Within PET-OMAD-S (machine-learned potential), the (10-10) surface of wurtzite CdTe (P63mc) (8.1 Å film) is found to have a surface energy σ of 0.22 J m-2. the (100) CuBiSeO surface (No. 129) (5.8 Å film) was studied in DFT-LDA (remark: doubtful: it includes the strain energy of another functional's geometry), where its surface energy σ equals 0.71 J m-2. Within PET-OMat-S (machine-learned potential), the (11-20) MoZrN2 surface (No. 187) (8.9 Å film) is found to have a surface energy σ of 1.11 J m-2. The (010) surface of Ta2WCN2 (Amm2) (7.3 Å film) was studied in PET-MAD-S 1.6 (machine-learned potential), where its surface energy σ equals 3.45 J m-2. Within PET-MAD-S 1.6 (machine-learned potential), the (11-20) ordered In0.4Ga0.2Al0.4As surface (No. 160) (8.3 Å film) is found to have a surface energy σ of 0.65 J m-2. The (111) surface of Ni (Fm-3m) (6.0 Å film) was studied in AM05, where its surface energy σ equals 2.67 J m-2. In the lab, Ni (Fm-3m) shows a mean surface energy of 2.385 J/m² (high temperature, printed temperature unit doubtful). the (100) Al2InPAs2 surface (No. 119) (8.1 Å film) was studied in PET-MAD-S 1.6 (machine-learned potential), where its surface energy σ equals 0.75 J m-2. the (100) La2Si3N4O3 surface (No. 113) (7.8 Å film) was studied in MACE-MPA-0+D3(BJ) (machine-learned potential), where its surface energy σ equals 2.34 J m-2. the (001) Hf3CN2 surface (No. 71) (14.5 Å film) was studied in GGA-PBEsol, where its surface energy σ equals 2.79 J m-2. the (10-10) ZnMnTe2 surface (No. 164) (14.2 Å film) was studied in GGA-PBE, where its surface energy σ equals 0.24 J m-2. Within PET-OMat-S (machine-learned potential), the (100) surface of TaNbN2 (Imm2) (7.3 Å film) is found to have a surface energy σ of 2.70 J m-2. the (010) ordered In0.2Ga0.4Al0.4As surface (No. 8) (8.2 Å film) was studied in PBE+D3(BJ) (remark: doubtful: it includes the strain energy of another functional's geometry), where its surface energy σ equals 0.79 J m-2. the (010) NiIrSi2 surface (No. 26) (6.0 Å film) was studied in r²SCAN, where its surface energy σ equals 2.90 J m-2. Within GGA-PBE, the (11-20) NiCo2Si6 surface (No. 164) (5.7 Å film) is found to have a surface energy σ of 1.61 J m-2. Within GGA-PBE, the (001) VHfN2 surface (No. 59) (15.3 Å film) is found to have a surface energy σ of 2.31 J m-2. the (100) polar orthorhombic zirconium(IV) oxide surface (7.9 Å film) was studied in GGA-PBE (remark: doubtful: it includes the strain energy of another functional's geometry), where its surface energy σ equals 1.16 J m-2. Experimentally, ZrO2 (monoclinic, P21/c) has a mean surface energy of 1.9 J/m² (surface enthalpy, derived from experimental data).